Calculated properties

We ran HSE06 on r²SCAN geometries on an O atom (bonded to 1 Ga and 2 Zn; 3.33 Å from the defect) at interstitial H (charge +1; as a hydroxyl; nearest metals Ga at 2.4 Å, Zn at 2.5 Å, Zn at 2.7 Å, Zn at 2.7 Å and Zn at 3.2 Å) in low-density a-InGaZnO4 model with ρ = 4.75 g·cm⁻³ (remark: such values missed their lab check; a learned potential made the glass) and found that its electric quadrupole coupling constant C_Q of the O-17 nucleus is 5.73 MHz. We ran transition-state theory on ωB97M-V//r²SCAN+rVV10 on the reaction O-H* + MoCp2H2 → O-MoH2(C5H5)* + CpH (MoCp2H2 = bis(cyclopentadienyl)dihydridomolybdenum) on a-SiO2 with a surface OH coverage of 4.1 per nm² (in-plane cell area 1.45 nm², pressure of the gas 10 Pa) (remark: r2SCAN+rVV10 missed its lab check on sticking probabilities; one patch of a glass that a learned potential made; the adsorbed and transition states count from slightly different forms of the surface; the product can fall back, so it assumes a further step that takes 1 s; the reference surface relaxed to a lower form; the slab has a lower form; with estimated vibrations) and found that its log10 of the net rate per site in s⁻¹ at 150 °C, for this reaction in the absence of competing ones is -10.3, its log10 of the net rate per site in s⁻¹ at 250 °C, for this reaction in the absence of competing ones is -8.5, its log10 of the net rate per site in s⁻¹ at 350 °C, for this reaction in the absence of competing ones is -6.6 and its log10 of the net rate per site in s⁻¹ at 450 °C, for this reaction in the absence of competing ones is -5.3. We ran rev-vdW-DF2 on N atom adsorbed on the Ni/Si-terminated (111) surface of NiSi and found that its total net Bader charge summed over the adsorbate atoms is -2.14 e, its work function change upon adsorption at one adsorbate per 1.16 nm² is 0.07 eV and its upper end of the adsorbate's harmonic vibrational spectrum is 585 cm-1. When the aqueous conversion of [Co(H2O)6]²⁺ (octahedral, quartet) to [Co(H2O)5]²⁺ (trigonal bipyramidal, quartet) (balanced by liquid water) is calculated with PBE0-D3(BJ)/SMD//B3LYP-D4 with no outer waters (remark: not checked against measurements), the Gibbs energy change under standard-state conditions at 25 °C is 23.6 kJ/mol.